First-principles data

| compound | case | functional | remark | ΔE_elec of reaction [eV] | Δ_rG at 200 °C, p_i = 1 bar for every gas [eV] | Δ_rG at 300 °C, p_i = 1 bar for every gas [eV] | Δ_rG at 400 °C, p_i = 1 bar for every gas [eV] |
|---|---|---|---|---|---|---|---|
| reaction Rh(MeCp)(chd)(g) + 12 NH3(g) → Rh(s) + 12 HCN(g) + 39/2 H2(g) | chd: 1,3-cyclohexadiene | RPBE//rev-vdW-DF2 | this method missed its lab check, putting depositions too far uphill | 23.82 | 7.38 | 4.89 | 2.35 |
| reaction Co(acac)3(g) + AlI3(g) + 15/2 H2(g) → CoAl(s) + 6 CO(g) + 3/2 I2(g) + 9 CH4(g) | acac: acetylacetonate | optB88-vdW//rev-vdW-DF2 | this method missed its lab check, putting depositions too far uphill | 2.14 | -3.19 | -4.36 | -5.50 |
| the reaction Ru(acac)2(CO)2(g) + 2 BH3(g) → Ru(s) + 2 BH2OC(CH3)(CHC(CH3)(O))(g) + 1/4 Hacac(g) + 3/4 CO2(g) | Hacac: acetylacetone (enol), acac: acetylacetonate | rev-vdW-DF2 | this method missed its lab check, putting depositions too far uphill | -4.49 | -4.15 | -4.13 | -4.10 |
| reaction MoO2Cl2(g) + CH3OH(g) → Mo(s) + HCHO(g) + O2(g) + 2 HCl(g) | - | optB88-vdW//rev-vdW-DF2 | this method missed its lab check, putting depositions too far uphill | 6.72 | 5.21 | 4.95 | 4.70 |
| the reaction Mo(CO)6(g) + Si2H6(g) → MoSi2(s) + 6 CO(g) + 3 H2(g) | - | optB88-vdW//rev-vdW-DF2 | this method missed its lab check, putting depositions too far uphill | 3.56 | -1.15 | -2.03 | -2.92 |
| reaction Ir(CH2CHCH2)3(g) → Ir(s) + 2 CH2CCH2(g) + 3/2 C2H2(g) + 2 H2(g) | - | r2SCAN+rVV10//rev-vdW-DF2 | this method missed its lab check, putting depositions too far uphill | 5.94 | 1.93 | 1.24 | 0.54 |
| reaction Ni(CH2CHCH2)Cp(g) + 2 SiH4(g) → NiSi2(s) + CpH(g) + CH3CHCH2(g) + 3 H2(g) | - | RPBE//rev-vdW-DF2 | this method missed its lab check, putting depositions too far uphill | -2.05 | -3.13 | -3.36 | -3.59 |
| the reaction Ti(C6H6)2(g) + 4 SiHCl3(g) → TiSi2(s) + 2 C6H6(g) + 2 SiCl4(g) + 4 HCl(g) | - | RPBE//rev-vdW-DF2 | this method missed its lab check, putting depositions too far uphill | 1.05 | -0.66 | -1.01 | -1.35 |